Formula; Symmetry; Method; Result
NiB2O4; C2/c; DFT-r2SCAN; "density 4.48 g/cm³; energy above competing phases -1 meV/atom; cohesive energy 6.22 eV/atom"
orthorhombic chromium molybdate; -; r2SCAN+DMFT at 600 K, paramagnetic; "largest instantaneous local moment along one axis by DMFT 3.00 μB; paramagnet's largest lasting local moment along one axis by DMFT 2.84 μB; gap of the paramagnet by DMFT 2.55 eV"
anti-Ruddlesden-Popper Ca4Sb2O; -; r2SCAN+rVV10; "shear modulus 38 GPa; Young's modulus 93 GPa"
ZrTa2B6; P6/mmm; the RPA on the volume (on r2SCAN's orbitals); volume by the RPA 9.42 Å³ per atom
Mn2In2O7; Fd-3m; DFT-r2SCAN; lead of the best altermagnetic order over the best other -25.2 meV per magnetic atom
Na6TeO6; R-3; derived from diffusion Monte Carlo on cohesion (with LDA's fixed nodes) and from the RPA on formation and cohesion (on r2SCAN's orbitals); shortfall of the RPA's cohesive energy 0.09 eV per atom
MnFeIn2; P4/mmm; DFT-r2SCAN; volume 17.4 Å³/atom
GdZnGa; P63/mmc, hexagonal; DFT-r2SCAN; energy of formation -0.61 eV/atom